| formula | case | theory | remark | result |
|---|---|---|---|---|
| gas-phase silylation ScCp2Cl + Si2H6 → Sc(SiH3)Cp2 + SiH3Cl | - | PW6B95-D3(BJ)//ωB97X-D3(BJ) | not checked against measurements; the saddle lies below the separated products | activation enthalpy ΔH‡ at 298 K for the singlet pathway from isolated reactants 81.0 kJ/mol |
| gas-phase ligand-exchange reaction SiH2I2 + Al(C2H5)3 → SiH2ICH2CH3 + Al(C2H5)2I | - | PBE0-D3(BJ)//ωB97X-D3(BJ) | not checked against measurements | activation enthalpy ΔH‡ at 298 K for the singlet pathway from isolated reactants 35.2 kJ/mol |
| reaction of Al(CH3)2Cl with HBr to form Al(CH3)BrCl and CH4 in the gas phase | - | PBE0-D3(BJ)//ωB97X-D3(BJ) | the same calculation in ωB97M-V missed its lab check on activation energies | activation enthalpy ΔH‡ at 298 K for the singlet pathway from isolated reactants -8.0 kJ/mol |
| oxygen atom transfer between RuCl2(CO)2 and N2O to give RuOCl2(CO)2 and N2 in the gas phase | - | r²SCAN-D4//ωB97X-D3(BJ) | the same calculation in ωB97M-V missed its lab check on activation energies; a far lower saddle may exist | activation enthalpy ΔH‡ at 298 K for the singlet pathway from isolated reactants 72.8 kJ/mol |
| the gas-phase ligand exchange Ir(cod)Cp + Al(CH3)3 → Ir(CH3)(cod) + Al(CH3)2Cp | cod: 1,5-cyclooctadiene | r²SCAN-D4//ωB97X-D3(BJ) | not checked against measurements; the saddle lies below the separated products; part of the path wasn't followed, so the barrier may be higher | activation enthalpy ΔH‡ at 298 K for the singlet pathway from isolated reactants 20.5 kJ/mol |
| reaction of Ta(CH3)(NH2)2Cl2 with NH3 to form Ta(NH2)3Cl2 and CH4 in the gas phase | - | PBE0-D3(BJ)//ωB97X-D3(BJ) | the same calculation in ωB97M-V missed its lab check on activation energies | activation enthalpy ΔH‡ at 298 K for the singlet pathway from isolated reactants 27.9 kJ/mol |
| oxidative addition of CH3CH2I to Rh(C2H4)2(acac) in the gas phase, giving Rh(C2H4)2(C2H5)(acac)I | acac: acetylacetonate | ωB97M-V//ωB97X-D3(BJ) | this method missed its lab check on activation energies; backside and radical paths weren't searched | activation enthalpy ΔH‡ at 298 K for the singlet pathway from isolated reactants 144.1 kJ/mol |
| gas-phase protolysis TaH2Cp2Cl + HCl → TaHCp2Cl2 + H2 | - | PBE0-D3(BJ)//ωB97X-D3(BJ) | the same calculation in ωB97M-V missed its lab check on activation energies | activation enthalpy ΔH‡ at 298 K for the singlet pathway from isolated reactants 53.5 kJ/mol |
| reaction of W(NH2)Cl5 with NH3 to form W(NH2)2Cl4 and HCl in the gas phase | - | CCSD(T)//ωB97X-D3(BJ) | the same calculation in ωB97M-V missed its lab check on activation energies; its basis overbinds saddles with such heavy atoms, so the barrier is probably too low | activation enthalpy ΔH‡ at 298 K for the singlet pathway from isolated reactants 35.8 kJ/mol |
| gas-phase reaction Sc(N(CH3)2)3 + CH3 → Sc(CH3NCH2)(N(CH3)2)2 + CH4 | - | PBE0-D3(BJ)//ωB97X-D3(BJ) | the same calculation in ωB97M-V missed its lab check on activation energies | enthalpy of the doublet transition state relative to the separated reactants at 298 K -11.7 kJ/mol |
| gas-phase ligand-exchange reaction HfH2(CH3O)2 + SiH4 → HfH3(CH3O) + SiH3OCH3 | - | CCSD(T)//ωB97X-D3(BJ) | not checked against measurements; the saddle lies below the separated products; its basis overbinds saddles with such heavy atoms, so the barrier is probably too low | activation enthalpy ΔH‡ at 298 K for the singlet pathway from isolated reactants 56.2 kJ/mol |
| gas-phase reaction of (η5-C5H5)Ni(NO) with HCOOH to form Ni(HCOO)(NO) and C5H6 | - | PBE0-D3(BJ)//ωB97X-D3(BJ) | the same calculation in ωB97M-V missed its lab check on activation energies; spin-contaminated; part of the path wasn't followed, so the barrier may be higher | activation enthalpy ΔH‡ at 298 K for the singlet pathway from isolated reactants 68.4 kJ/mol |
| reaction of Ti(CH3)Cl3 with CH3OH to form Ti(CH3O)Cl3 and CH4 in the gas phase | - | PW6B95-D3(BJ)//ωB97X-D3(BJ) | the same calculation in ωB97M-V missed its lab check on activation energies | activation enthalpy ΔH‡ at 298 K for the singlet pathway from isolated reactants 33.8 kJ/mol |
| reaction of WCl6 with CH3SH to form W(CH3S)Cl5 and HCl in the gas phase | - | PW6B95-D3(BJ)//ωB97X-D3(BJ) (ωB97X-V for some structures) | the same calculation in ωB97M-V missed its lab check on activation energies | activation enthalpy ΔH‡ at 298 K for the singlet pathway from isolated reactants 77.6 kJ/mol |
| gas-phase ligand-exchange reaction MoO2I2 + Al(C2H5)3 → MoO2(C2H5)I + Al(C2H5)2I | - | PW6B95-D3(BJ)//ωB97X-D3(BJ) | not checked against measurements; the saddle lies below the separated products | activation enthalpy ΔH‡ at 298 K for the singlet pathway from isolated reactants -53.6 kJ/mol |
| reaction of Nb(CH3)3Cl2 with N2H4 to form Nb(NH2NH)(CH3)2Cl2 and CH4 in the gas phase | - | CCSD(T)//ωB97X-D3(BJ) | the same calculation in ωB97M-V missed its lab check on activation energies; its basis overbinds saddles with such heavy atoms, so the barrier is probably too low | activation enthalpy ΔH‡ at 298 K for the singlet pathway from isolated reactants -0.9 kJ/mol |
| gas-phase addition reaction of RuOF4 with N2H4 giving Ru(NH2NH)(OH)F4 | - | ωB97M-V//ωB97X-D3(BJ) | not checked against measurements | enthalpy of activation at 298 K (triplet pathway, from separated reactants) -8.5 kJ/mol |
| formation of SnCl3 and SiCl4 from SnCl4 and SiCl3 via gas-phase abstraction | - | ωB97M-V//ωB97X-D3(BJ) | this method missed its lab check on activation energies | enthalpy of the doublet transition state relative to the separated reactants at 298 K 12.6 kJ/mol |
| gas-phase ligand-exchange reaction SnH3(CH3) + SiH4 → SnH4 + SiH3CH3 | - | ωB97M-V//ωB97X-D3(BJ) | not checked against measurements | activation enthalpy ΔH‡ at 298 K for the singlet pathway from isolated reactants 270.1 kJ/mol |
| reaction of InHCl2 with H2 to form InH2Cl and HCl in the gas phase | - | PBE0-D3(BJ)//ωB97X-D3(BJ) | the same calculation in ωB97M-V missed its lab check on activation energies | activation enthalpy ΔH‡ at 298 K for the singlet pathway from isolated reactants 111.2 kJ/mol |
| the gas-phase abstraction Rh(EtCp)(CO)2 + NH2 → Rh(cyclo[C(CH2CH2)CHCHCHCH])(CO)2 + NH3 | - | PBE0-D3(BJ)//ωB97X-D3(BJ) | the same calculation in ωB97M-V missed its lab check on activation energies | enthalpy of the doublet transition state relative to the separated reactants at 298 K 14.1 kJ/mol |
| reaction of SiBr4 with H2O2 to form SiBr3OOH and HBr in the gas phase | - | r²SCAN-D4//ωB97X-D3(BJ) | the same calculation in ωB97M-V missed its lab check on activation energies | activation enthalpy ΔH‡ at 298 K for the singlet pathway from isolated reactants 72.1 kJ/mol |
| gas-phase reaction MoOCl3 + HN(CH3)2 → MoO(N(CH3)2)Cl2 + HCl | - | PW6B95-D3(BJ)//ωB97X-D3(BJ) | the same calculation in ωB97M-V missed its lab check on activation energies | enthalpy of the doublet transition state relative to the separated reactants at 298 K 15.6 kJ/mol |
| silylation channel of the gas-phase MoF5 + SiHCl3 reaction leading to Mo(SiCl3)F4 + HF | - | PBE0-D3(BJ)//ωB97X-D3(BJ) (ωB97X-V for some structures) | not checked against measurements | enthalpy of the doublet transition state relative to the separated reactants at 298 K 134.6 kJ/mol |
| gas-phase protolysis Ir(EtCp)(CO)2 + HI → IrI(CO)2 + EtCpH | EtCpH: 1-ethylcyclopentadiene | PW6B95-D3(BJ)//ωB97X-D3(BJ) | the same calculation in ωB97M-V missed its lab check on activation energies | activation enthalpy ΔH‡ at 298 K for the singlet pathway from isolated reactants 87.7 kJ/mol |
| gas-phase reaction MoH2Cp2 + SiCl(OSiH3)3 → MoHCp2Cl + SiH(OSiH3)3 | second reactant: a molecular model of a chloride; surface modeled: silica | ωB97M-V//ωB97X-D3(BJ) | not checked against measurements | activation enthalpy ΔH‡ at 298 K for the singlet pathway from isolated reactants 139.7 kJ/mol |
| the gas-phase protolysis BCl3 + CH3C(O)OH → BCl2OC(CH3)(O) + HCl | - | ωB97M-V//ωB97X-D3(BJ) | this method missed its lab check on activation energies; the saddle lies below the separated products | activation enthalpy ΔH‡ at 298 K for the singlet pathway from isolated reactants -20.0 kJ/mol |
| the gas-phase protolysis MoF5 + (CH3)3CNH2 → Mo((CH3)3CNH)F4 + HF | - | PBE0-D3(BJ)//ωB97X-D3(BJ) | the same calculation in ωB97M-V missed its lab check on activation energies | enthalpy of the doublet transition state relative to the separated reactants at 298 K -21.0 kJ/mol |
| gas-phase addition reaction of OsO4 with HF giving OsO3(OH)F | - | ωB97M-V//ωB97X-D3(BJ) | not checked against measurements | activation enthalpy ΔH‡ at 298 K for the singlet pathway from isolated reactants 84.0 kJ/mol |
| the gas-phase abstraction Ni(tmeda)Cl2 + Cl → Ni(CH3N(CH2)CH2CH2N(CH3)CH3)Cl2 + HCl | tmeda: tetramethylethylenediamine | ωB97M-V//ωB97X-D3(BJ) | this method missed its lab check on activation energies; spin-contaminated; part of the path wasn't followed, so the barrier may be higher; a lower saddle may exist | enthalpy of the doublet transition state relative to the separated reactants at 298 K 64.9 kJ/mol |
| gas-phase protolysis Ru(acac)2(CO)2 + HI → Ru(acac)I(CO)2 + Hacac | Hacac: acetylacetone (enol), acac: acetylacetonate | PBE0-D3(BJ)//ωB97X-D3(BJ) (ωB97X-V for some structures) | the same calculation in ωB97M-V missed its lab check on activation energies | activation enthalpy ΔH‡ at 298 K for the singlet pathway from isolated reactants 43.7 kJ/mol |
| gas-phase reaction Ru(cymene) + C6H5OH → RuH(OC6H5)(cymene) | second reactant: a molecular model of a phenolic hydroxyl; surface modeled: an oxidised carbon mask, or a resist; cymene: p-cymene | ωB97M-V//ωB97X-D3(BJ) (ωB97X-V for some structures) | not checked against measurements; another of the model's groups binds in the highest saddle, which may lie too low | activation enthalpy ΔH‡ at 298 K for the singlet pathway from isolated reactants -58.1 kJ/mol |